Computed values

| Formula | Space group | Functional | Result |
|---|---|---|---|
| Ti6PdBi | Pm-3 | r2SCAN meta-GGA | magnetization M 0.00 μB/atom |
| monoclinic B2 P1 Pt8 | C2/m | r2SCAN meta-GGA | Re ε_r at 633 nm wavelength 1.9; imaginary part of the relative permittivity at 633 nm 22 |
| G-phase Zr6Co7Al16 | - | r2SCAN meta-GGA | shortest Co–Al bond length 2.45 Å; shortest Zr–Al bond length 2.86 Å |
| cubic Cu1 Ga1 Ni1 Ti1 | F-43m | r2SCAN meta-GGA | CIELAB lightness L* 72; CIELAB a* (+ red, − green) -2; CIELAB b* -1; C* value in CIELAB color space 2 |